Simulation summary

LAK predicts that D024 TiPt3 (P63/mmc) (r2SCAN structure) has a specific Sharvin conductance, (0001) plane of 0.138 ×10¹⁵ S/m², a specific Sharvin conductance, (101̄0) plane of 0.0907 ×10¹⁵ S/m², a specific Sharvin conductance, (112̄0) plane of 0.0909 ×10¹⁵ S/m² and a specific Sharvin conductance, (101̄1) plane of 0.108 ×10¹⁵ S/m².

r2SCAN gives ScZn₁₂ (I4/mmm) (crystal structure from r2SCAN) a specific Sharvin conductance, (001) plane of 0.603 ×10¹⁵ S/m², a specific Sharvin conductance, (100) plane of 0.393 ×10¹⁵ S/m², a specific Sharvin conductance, (110) plane of 0.412 ×10¹⁵ S/m², a specific Sharvin conductance, (101) plane of 0.560 ×10¹⁵ S/m² and a specific Sharvin conductance, (111) plane of 0.532 ×10¹⁵ S/m².

HSE06 predicts that B2 YCd (Pm3̄m) (crystal structure from r2SCAN) has a specific Sharvin conductance, (001) plane of 0.520 ×10¹⁵ S/m², a specific Sharvin conductance, (110) plane of 0.591 ×10¹⁵ S/m² and a specific Sharvin conductance, (111) plane of 0.605 ×10¹⁵ S/m².

PBEsol predicts that SrNiGe2 (Cmcm) (r2SCAN structure, axes c < a < b) has a specific Sharvin conductance, (001) plane of 0.705 ×10¹⁵ S/m², a specific Sharvin conductance, (100) plane of 0.566 ×10¹⁵ S/m², a specific Sharvin conductance, (010) plane of 0.377 ×10¹⁵ S/m², a specific Sharvin conductance, (110) plane of 0.560 ×10¹⁵ S/m², a specific Sharvin conductance, (101) plane of 0.631 ×10¹⁵ S/m² and a specific Sharvin conductance, (011) plane of 0.692 ×10¹⁵ S/m².